Computed values

When ZnCu₂Br₄ (space group P4̄2m) is calculated with DFT (r2SCAN), the energy of formation is -0.64 eV per atom.
When LiCu2As2 (space group I4/mmm) is calculated with DFT (r2SCAN), the energy of formation is -0.24 eV per atom.
When BeLiAs (space group P4/nmm) is calculated with hybrid DFT (HSE06), the energy of formation is -0.57 eV per atom.
We ran DFT (PBEsol) on ordered PdGa₀.₅Al₀.₅ (space group Fm3̄m) and found that its energy of formation is -0.74 eV per atom.